Simulation summary

compound, space group, method, remark, mixing energy relative to MgZn4Se5 and MgZn4Te5 in the I-4 structure [meV per atom]
MgZn4Te2Se3, P1, LDA, doubtful: it includes the strain energy of another functional's geometry, 18.79